Simulation summary

We ran HSE06 ΔSCF on a Si atom (bonded to 3 C at 1.84 to 1.87 Å and 1 O at 1.84 Å; 1.9 Å from the defect's centre; 2.3 Å into the 4H-SiC from the interface) at a C vacancy (charge +2; 2.2 Å into the 4H-SiC from the interface) in a stack of SiO2/4H-SiC(11-20) stack (remark: atoms' shifts narrowly missed their lab check; one small model of the interface; atoms move off their sites; the frozen core made Si's shifts 12% too large in test molecules) and found that its Si 2p binding energy shift with respect to the average in the interior of defect-free 4H-SiC is 1.87 eV. When the reaction Ru(Me-amd)2(CO)2* → Ru(Me-amd)(CO)2* + Me-amd* on Ru(0001) (Me-amd: N,N'-dimethylacetamidinate) is calculated with harmonic transition-state theory on RPBE//rev-vdW-DF2 (remark: DFT didn't follow the whole path), the log10 of the forward rate coefficient in s⁻¹ at 200 °C is 13.0 and the log10 of the probability of reaction per surface impingement from the gas at 300 °C is -5.0. When the reaction Al-O + HCl → Al-Cl + H-O of one molecule with one Al-O bond in Al3O3N with an amorphous structure (at one 1.81 Å bond picked for a low transition state, with the attacked Al bonded to 4 O and 1 N, and the leaving O to 3 Al at angles of 102° and 130° to the bond) is calculated with r²SCAN+rVV10 (remark: this method missed its lab check on reaction energies; a learned potential made the glass; other bonds change too; the search is unsure in glasses with a metal; the molecule falls apart with no barrier; the attacked bond doesn't fully break), the ΔE_rxn (vs. free molecule + empty glass, negative = favourable) is 1.08 eV. When a C atom (bonded to 2 H, N and C) of gaseous ethylmethylamine (HNEtMe) (isolated molecule) is calculated with all-electron r²SCAN ΔSCF on r²SCAN+rVV10 geometries, the C 1s binding energy shift relative to C bonded to 4 H in gas-phase CH4 is 0.46 eV. We ran r²SCAN+rVV10 on one Ti atom on a perfect, vacancy-free 1H-MoSe2 ML sheet (freestanding) (at the transition state for passing through) (remark: the saddle is unconfirmed; the highest hop lies on one face, not in the crossing) and found that its perpendicular distance from the mid-plane of the sheet is 2.33 Å, its Hirshfeld spin moment of Ti is 1.01 μB and its total magnetic moment is 2 μB. We ran r²SCAN ΔSCF on r²SCAN+rVV10 geometries on an N atom (in a molecule with no bond to the surface; bonded to H, N and C) of intact adsorbed benzotriazole on Si(100)-(2×1), with one OH and one H on each dimer, and every OH on the same side of the row (coverage 0.85 per nm²) (remark: not checked against measurements; the surface is metastable, as it has a lower form; less sure, as electrons probably drifted into a level that the hole pulls down) and found that its core-level N 1s binding-energy shift (relative to N bonded to H, C and N in gaseous benzotriazole) is -0.51 eV and its final-state (screening) part of the N 1s shift (relative to N bonded to H, C and N in gaseous benzotriazole) is -1.34 eV. We ran harmonic transition-state theory on r²SCAN+rVV10//rev-vdW-DF2 on cyclo[CH2CHCHCHCHCH]* → C6H6* + H* on Ir(100) (remark: the same calculation in rev-vdW-DF2 missed its lab check on barriers) and found that its log10 of the forward rate coefficient in s⁻¹ at 200 °C is 8.3, its log10 of the forward rate coefficient in s⁻¹ at 300 °C is 9.2, its log10 of the forward rate coefficient in s⁻¹ at 400 °C is 9.8 and its log10 of the reverse rate constant in s⁻¹ at 300 °C, per site at unit coverages is 0.8. When the reaction N-Zr(NH2)2(NMe2)* + NH3 → N-Zr(NH2)3* + HNMe2 (co-reactant's ligand exchange; following N-H* + Zr(NMe2)4 → N-Zr(NMe2)3* + HNMe2 and then N-Zr(NMe2)3* + NH3 → N-Zr(NH2)(NMe2)2* + HNMe2 and then N-Zr(NH2)(NMe2)2* + NH3 → N-Zr(NH2)2(NMe2)* + HNMe2; the grafted Zr is bonded to one N, one NH and one NH2 of the surface) on β-Si3N4(0001) (NH2: 6.0/nm², NH: 6.0/nm²) (1.50 nm² cell) is calculated with HSE06-D3(BJ)//r²SCAN+rVV10 (remark: r2SCAN+rVV10 missed its lab check on barriers), the activation energy E_a measured from the adsorbed state is 0.97 eV, the TS energy relative to isolated reactants is 0.22 eV, the activation barrier for the reverse reaction, starting from the adsorbed products is 0.41 eV and the overall barrier height including desorption, max(E_j − E_i) over all states i and later states j is 0.98 eV. When an O atom (bonded to 2 In and 2 Zn; 3.29 Å from the defect) at an O vacancy holding one H (charge +1; as H on metal; the missing O was bonded to 2 In and 2 Zn; nearest metals Zn at 1.9 Å, In at 2.2 Å, In at 2.4 Å, Zn at 2.7 Å and Zn at 3.6 Å) in amorphous ternary oxide containing indium and zinc in a mole ratio of 1 to 5 is calculated with HSE06 on r²SCAN geometries (remark: such values missed their lab check; a learned potential made the glass), the NQCC C_Q for ¹⁷O is 4.42 MHz. When the carbon-carbon pair (C_Al–C_Al) in sapphire (alumina) (charge -2, Ci symmetry, atom: one of the defect's two C, with 1 C and 2 O as neighbours) is calculated with r²SCAN, the Einstein frequency along the stiffest axis (all other atoms fixed) is 1503 cm⁻¹, the single-atom vibrational frequency along the axis of intermediate stiffness with all other atoms frozen is 1135 cm⁻¹ and the lowest vibrational wavenumber from the single-atom partial Hessian (all other atoms frozen) is 522 cm⁻¹. We ran TASK on H interstitial near the amorphous HfO2/amorphous Al2O3 interface (2.7 Å into the amorphous HfO2 from interface 1, bonded to 1 O at charge +1, bonded to 2 Hf at charge -1) (remark: one site in one model; shallow levels aren't counted; includes a wider rearrangement of the stack; its depth differs with its charge) and found that its stable defect charge at E_F − E_V = 0, with E_V that of a-HfO2 is 1 e and its charge state of lowest formation energy at the conduction band minimum of amorphous HfO2 is -1 e. We ran HISS on interstitial H in a non-crystalline In-Sn-Zn mixed oxide (In:Sn:Zn = 4:1:1 by moles of metal) (150-atom sample no. 5, Fermi level at the conduction band minimum, against ½H2) (remark: a learned potential made the glass; the activation energy is too high, to judge by measurements on In-Ga-Zn oxides) and found that its E_f + E_m (lowest formation energy, long-range migration barrier), q = +1 is 0.07 eV. When S on Si's site near the interface of SiO2 on Si(001) (model 3) (3.7 Å into the Si from interface 1) is calculated with TASK (remark: one site in one model; one charge is only metastable; the same calculation in HSE06 missed its lab check), the E(+2/+1) − E_V, with E_V of Si is -0.39 eV. When gaseous Co(OAc)3⁺ (doublet, cation of: tris(acetato)cobalt) is calculated with B2GP-PLYP-D3(BJ)//ωB97X-D3(BJ) (remark: spin-contaminated), the relative electronic energy of the quartet state (doublet = 0) is 0.81 eV. When anatase TiO2(101) fluorinated to 5.2 terminal and 5.2 bridging F per nm², following replacement of 5.2 O per nm² with 2 F apiece (1.16 nm² cell) is calculated with r²SCAN+rVV10 (remark: a rebuilt layer, which a real surface needn't reach), the number of cleaved back bonds in the supercell is 24. When C on O's site next to interstitial Li in alpha-quartz SiO2 [P3221] (net spin 2 μB at charge +1 and 1 μB at charge 0, in a metastable form at charge +1) is calculated with HISS + one-dimensional multiphonon theory with HSE06 coupling (remark: the pair isn't bound at some charges; depends on where the coupling is taken; such values missed their lab check badly, and real capture can be far faster), the direct nonradiative multiphonon hole capture cross section at T = 300 K, initial charge state 0 is 3.2e-16 cm². We ran optB88-vdW//rev-vdW-DF2 on the reaction Al(CH3)3* → Al(CH3)2* + CH3* on Al-terminated θ-CuAl2(001) precovered with 3.8 (Cp) per nm² (1.83 nm² cell) (remark: the same calculation in rev-vdW-DF2 missed its lab check on clean surfaces' barriers; the barrier may be far too high, as the path may not begin at the reactant's lowest pose; the surface itself rearranges; the layer rearranges into a higher form than its reference, and a lower one may exist; the search may have missed a lower arrangement of the layer; it binds differently on the clean surface; the clean surface's cell may differ in width) and found that its E_TS(covered) − E_TS(clean), both relative to the gas phase is 1.48 eV. We ran rev-vdW-DF2 on SiH3N(CH3)2 adsorbed on Si-terminated NbSi2(10-12) precovered with 6.5 Br per nm² (1.53 nm² cell) (remark: this method missed its lab check on clean surfaces; the surface itself rearranges; an adsorbed state may be short-lived; it may split as it lands; it binds differently on the clean surface) and found that its shift in adsorption energy vs. the clean surface (positive if weaker) is 1.29 eV. When a Zn atom (bonded to 4 O; 3.64 Å from the defect) at an O vacancy (charge +2; the missing O was bonded to 4 In; nearest metals In at 2.3 Å, In at 2.4 Å, In at 2.4 Å, Zn at 2.8 Å and In at 3.3 Å) in amorphous In-Ga-Zn-O (In:Ga:Zn = 1:1:2) is calculated with r²SCAN (remark: such values missed their lab check; a learned potential made the glass; includes a lasting rearrangement of the glass), the ⁶⁷Zn quadrupole coupling constant (C_Q) is 25.7 MHz and the electric field gradient asymmetry parameter is 0.63. We ran HSE06-D3(BJ)//r²SCAN+rVV10 on the etch step (*N)(*O)2Si(OH) + H2O(g) + H2O(g) → (*N)(*O)Si(OH)2 + *OH + H2O(g) (H2O breaking the Si-O back bond, with a second H2O as the proton's relay) on non-crystalline Si2N2O with functional groups at areal densities of 1.7 nm⁻² (NH2), 3.4 nm⁻² (OH) and 3.4 nm⁻² (NH) (at the Si that starts bonded to O at 1.62, O at 1.63, O at 1.63 and N at 1.71 Å, whose 1.63 Å bond breaks, 1.18 nm² cell) (remark: its edge-sharing tetrahedra may be unusually reactive; one patch of a glass that a learned potential made; one site of one small amorphous model; the surface is metastable, as it has a lower form) and found that its calculated gap between the highest occupied and lowest unoccupied levels of the thin slab, surface states included, after the step and loss of any gaseous product is 5.11 eV, its highest occupied energy level of the slab relative to vacuum after the reaction step and removal of any gaseous product is -6.14 eV and its vacuum-referenced energy of the slab's lowest unoccupied state after reaction and desorption of any volatile product is -1.03 eV. When an O atom (bonded to 1 In and 3 Zn; 2.86 Å from the defect) at interstitial H (charge -1; as H on metal; nearest metals Zn at 1.5 Å, Zn at 1.8 Å, Zn at 2.1 Å, Zn at 2.7 Å and Zn at 3.1 Å) in amorphous ternary oxide containing indium and zinc in a mole ratio of 1 to 3 is calculated with HSE06 on r²SCAN geometries (remark: such values missed their lab check; a learned potential made the glass; usually not the lowest form at this charge), the NQCC C_Q for ¹⁷O is -2.12 MHz. We ran r²SCAN+rVV10 on restructured clean m-ZrO2(001) after adsorption of 8.4 HBr molecules per nm² (1.07 nm² cell) (remark: a rebuilt layer, which a real surface needn't reach) and found that its E_v of the slab's upper half relative to E_vac is -7.28 eV and its vacuum-referenced CBM projected on the upper half of the slab is -4.17 eV. When non-polar orthorhombic (Pbcn) HfO2 with La on 3.12% of the cation sites, Y on 3.12% of the cation sites and compensating vacancies on 1.56% of the O sites (stress-free, one quasi-random Hf30LaYO63 cell) is calculated with r²SCAN+rVV10, the CN_eff(La) is 5.5, the average length of bonds to La is 2.375 Å, the CN_eff(Hf) is 5.7, the average length of bonds to Hf is 2.078 Å, the CN_eff(Y) is 5.8 and the average length of bonds to Y is 2.235 Å. We ran HSE06 on Cr on Hf's site in HfZrO4 [Pc] (polar orthorhombic phase, Hf and Zr in alternate (001) planes, charge +1, spin 1/2, about C1 symmetry, nucleus: Cr with 6 O at 1.61 to 2.13 Å, part of the defect and with the most spin) (remark: not checked against measurements; may be spin-contaminated) and found that its eQV_zz/h at the ⁵³Cr nucleus is -18.7 MHz and its asymmetry parameter η is 0.70. We ran PBEsol on a free-standing 1.1 nm thick (11-20) film of Co [P63/mmc] (9 atomic layers) and found that its relaxed interlayer distance between layers 1 and 2 from the top is 1.096 Å, its relaxed interlayer distance between layers 2 and 3 from the top is 1.272 Å and its relaxed interlayer distance between layers 3 and 4 from the top is 1.225 Å. We ran r²SCAN on an O atom (bonded to 3 In and 1 Ga; to 2 In and 1 Ga without the defect; 3.76 Å from the defect) at interstitial H (charge -1; as a hydroxyl; nearest metals Ga at 2.3 Å, Zn at 2.5 Å, In at 2.6 Å, Ga at 3.1 Å and In at 3.1 Å) in amorphous In-Ga-Zn-O (In:Ga:Zn = 2:3:1) (remark: such values missed their lab check; a learned potential made the glass; metals trap two of the electrons, and in HSE06 such forms are almost never as stable as charge +1; includes a lasting rearrangement of the glass) and found that its NQCC C_Q for ¹⁷O is 2.91 MHz and its electric field gradient asymmetry parameter is 0.54. When an In atom (neighbours O at 2.03, 2.12, 2.27, 2.34 and 2.53 Å; H at 1.80 Å; nearest metal Ga at 3.08 Å; 1.8 Å from the defect) at an O vacancy with one H 3.5 Å away (charge -1; as H on metal; the missing O was bonded to 2 In and 1 Zn; the metals nearest to the vacant site are In at 1.6 Å, Zn at 1.7 Å, Zn at 1.8 Å, In at 3.6 Å and Zn at 4.0 Å) in amorphous In-Ga-Zn-O (In:Ga:Zn = 2:1:2) is calculated with HSE06 ΔSCF on r²SCAN geometries (remark: not checked against measurements; a learned potential made the glass; metals trap two of the electrons, and in HSE06 such forms are almost never as stable as charge +1; without the cell's charged background, about 0.2 eV higher per unit of positive charge), the E_B(In 3d) − ⟨E_B(In 3d, defect-free film)⟩ is 0.13 eV. We ran HSE06 on the tellurium-vacancy pair (Te_P–Va_P) in gallium phosphide (GaP) (charge +1, spin 1/2, about C1 symmetry, nucleus: P with 4 Ga at 2.35 to 2.43 Å, 5.78 Å from the atom with the most spin) (remark: this charge is never the stable one; the isotropic part lacks core polarization) and found that its ³¹P isotropic hyperfine interaction a_iso is 116 MHz and its axial hyperfine parameter b of phosphorus-31 (with A∥ = a + 2b) is 7.64 MHz. We ran LDA on wurtzite ZnO alloyed with Ca at 25% of the cation sites ((0001) film at +3% biaxial strain, one quasi-random Zn36Ca12O48 cell) (remark: not checked against measurements) and found that its clamped static relative permittivity perpendicular to the c axis is 9.23 and its ε_33^S (static) is 11.76. We ran r²SCAN+rVV10 on r²SCAN geometries on Ir interstitial in a-La2Si2O7 (Fermi level at mid-gap) (remark: not checked against measurements; a learned potential made the glass) and found that its energetically favored charge state is 1 e. We ran G0W0@ωB97X-D3(BJ)//ωB97X-D3(BJ) on gaseous Co(allyl)(CO) (name: (allyl)(carbonyl)cobalt) (remark: not checked against measurements) and found that its ionisation energy of occupied level 13, counted from the highest, degenerate levels grouped is 13.1 eV, its ionisation energy of occupied level 14, counted from the highest, degenerate levels grouped is 14.6 eV, its ionisation energy of occupied level 15, counted from the highest, degenerate levels grouped is 15.7 eV, its ionisation energy of occupied level 16, counted from the highest, degenerate levels grouped is 16.0 eV, its ionisation energy of occupied level 17, counted from the highest, degenerate levels grouped is 16.2 eV and its ionisation energy of occupied level 18, counted from the highest, degenerate levels grouped is 16.2 eV. When a gadolinium atom occupying an indium lattice site in ordered In0.25Al0.75P [P-43m] (an ordered alloy) is calculated with r²SCAN, the gadolinium Bader net charge at a total defect charge of 0 is 1.73 e.